* Sc2Zr3C4 [C2/m, No. 12]: r2SCAN computed energy gap 0.00 eV